When the reaction O-H* + Ru(tmm)(CO)3 → O-Ru(CO)3(tmm·H)* (Ru(tmm)(CO)3 = tricarbonyl(trimethylenemethane)ruthenium) at a full inhibitor layer of trimethoxy(propyl)silane (bound by Si(nPr)(OMe)3 + H* → SiC5H13O2* + CH4O; 2.8 per nm²), less one molecule per cell, on amorphous SiO<sub>2</sub> with 4.1 OH/nm² (slab cell with a surface area of 1.45 nm²) is calculated with ωB97M-V//r2SCAN+rVV10 (remark: not checked against measurements; an unconfirmed saddle; one patch of a glass that a learned potential made; the slab has a lower form), the transition-state energy relative to the separated reactants is 0.78 eV, the activation energy from the adsorbed state is 1.66 eV and the transition-state destabilization by the inhibitor (positive if raised), inhibited minus uninhibited surface at their respective best sites is 0.65 eV.